formula & space group & theory & result \\
\hline
TaVC2 & R-3m & r²SCAN & bulk modulus K 291 GPa \\
Mn2Cu2ZnAl & C2/m & r²SCAN & atomic volume 13.7 A^3/atom \\